{"compound": "cubic Sc3BSb", "space_group": "Pm-3m", "method": "DFT-PBE", "density [g/cm³]": 4.46, "energy above competing phases [meV/atom]": 59, "cohesive energy [eV/atom]": 4.93, "states at Fermi level [per eV per atom]": 0.54}
{"compound": "monoclinic Ca(OH)Cl·5H2O", "space_group": "C2", "method": "DFT-r2SCAN", "density [g/cm³]": 1.95, "energy above competing phases [meV/atom]": 34, "cohesive energy [eV/atom]": 3.71}
{"compound": "LiScBr4", "space_group": "Pmc21", "method": "r2SCAN+rVV10", "density [g/cm³]": 3.88, "energy above competing phases [meV/atom]": 24, "cohesive energy [eV/atom]": 3.82}
{"compound": "Al2TeO6", "space_group": "P42/mnm", "method": "DFT-PBE", "density [g/cm³]": 5.13, "energy above competing phases [meV/atom]": -102, "cohesive energy [eV/atom]": 5.21}
{"compound": "HBO2", "space_group": "Cc", "method": "DFT-r2SCAN", "density [g/cm³]": 2.64, "energy above competing phases [meV/atom]": 63, "cohesive energy [eV/atom]": 5.50, "expt.": "HBO2 (I, cubic, P-43n): density = 2.486 g/cm³"}
{"compound": "monoclinic Y(CO3)(OH)·H2O", "space_group": "Cc", "method": "r2SCAN+rVV10", "density [g/cm³]": 3.19, "energy above competing phases [meV/atom]": 24, "cohesive energy [eV/atom]": 5.30}
{"compound": "CaBe2AsP", "space_group": "Pnma", "method": "DFT-r2SCAN", "density [g/cm³]": 3.33, "energy above competing phases [meV/atom]": 55, "cohesive energy [eV/atom]": 3.94}
{"compound": "MoBr3", "space_group": "P63/mcm", "method": "r2SCAN+rVV10", "density [g/cm³]": 4.85, "energy above competing phases [meV/atom]": -69, "cohesive energy [eV/atom]": 3.38, "expt.": "density = 4.89 g/cm³ (hexagonal, 298 K)"}
{"compound": "monoclinic Cu2SeS4", "space_group": "P21", "method": "r2SCAN+rVV10", "density [g/cm³]": 3.76, "energy above competing phases [meV/atom]": 111, "cohesive energy [eV/atom]": 3.40}
{"compound": "trigonal SnPd2Na2", "space_group": "P-3m1", "method": "DFT-r2SCAN", "density [g/cm³]": 6.03, "cohesive energy [eV/atom]": 3.08, "states at Fermi level [per eV per atom]": 0.298}
{"compound": "orthorhombic TaCsSe5", "space_group": "C2221", "system": "spin-restricted", "method": "r2SCAN+rVV10", "density [g/cm³]": 5.35, "cohesive energy [eV/atom]": 3.97}
{"compound": "rhombohedral Pb3Pd9Na8", "space_group": "R-3m", "method": "DFT-r2SCAN", "density [g/cm³]": 7.29, "cohesive energy [eV/atom]": 2.96, "states at Fermi level [per eV per atom]": 0.32}
{"compound": "elpasolite BiNaCs2F6", "space_group": "Fm-3m", "method": "DFT-r2SCAN", "density [g/cm³]": 5.29, "cohesive energy [eV/atom]": 3.86}
{"compound": "tetragonal PdCuO2", "space_group": "I41/amd", "method": "DFT-r2SCAN", "density [g/cm³]": 7.20, "energy above competing phases [meV/atom]": 29, "cohesive energy [eV/atom]": 4.10, "states at Fermi level [per eV per atom]": 0.20}
{"compound": "tetragonal AgLiRb2Cl4", "space_group": "I-42d", "method": "DFT-r2SCAN", "density [g/cm³]": 3.31, "energy above competing phases [meV/atom]": 30, "cohesive energy [eV/atom]": 3.17}
{"compound": "triclinic SnK4O4", "space_group": "P-1", "method": "DFT-PBE", "density [g/cm³]": 2.99, "energy above competing phases [meV/atom]": -111, "cohesive energy [eV/atom]": 3.64, "expt.": "density = 3.12 g/cm³"}
{"compound": "orthorhombic Mn2YCP", "space_group": "Cmcm", "method": "DFT-r2SCAN", "density [g/cm³]": 5.74, "energy above competing phases [meV/atom]": 67, "cohesive energy [eV/atom]": 5.04, "states at Fermi level [per eV per atom]": 0.20}
{"compound": "orthorhombic NiTcO4H2", "space_group": "Fdd2", "method": "DFT-r2SCAN", "density [g/cm³]": 5.53, "energy above competing phases [meV/atom]": -31, "cohesive energy [eV/atom]": 4.71}
{"compound": "monoclinic PdFe4LiO8", "space_group": "C2/m", "method": "r2SCAN+U", "density [g/cm³]": 5.21}
{"compound": "monoclinic W2Mn3Br12", "space_group": "C2/m", "method": "r2SCAN+U+rVV10", "density [g/cm³]": 4.97, "energy above competing phases [meV/atom]": 26}
{"compound": "rhombohedral AlZnMn4Mo2", "space_group": "R-3m", "method": "DFT-r2SCAN", "density [g/cm³]": 7.23, "cohesive energy [eV/atom]": 3.71, "states at Fermi level [per eV per atom]": 0.44}
{"compound": "Rb2SiI6", "space_group": "P63mc", "method": "r2SCAN+rVV10", "density [g/cm³]": 4.51, "energy above competing phases [meV/atom]": 99, "cohesive energy [eV/atom]": 2.57}
{"compound": "orthorhombic Cs2O", "space_group": "Pnma", "method": "r2SCAN+rVV10", "density [g/cm³]": 5.14, "energy above competing phases [meV/atom]": 18, "cohesive energy [eV/atom]": 2.64, "expt.": "Cs2O (R-3m): cohesive energy = 2.58 eV per atom (heats of formation); Cs2O (hexagonal, R-3m): density = 4.65 g/cm³ (298 K)"}
{"compound": "orthorhombic U2O5", "space_group": "Cmmm", "method": "r2SCAN+rVV10", "density [g/cm³]": 7.38, "energy above competing phases [meV/atom]": 71, "cohesive energy [eV/atom]": 7.20, "expt.": "U2O5 (orthorhombic, Pnma): density = 8.35 g/cm³ (single crystal, X-ray density, X-ray diffraction)"}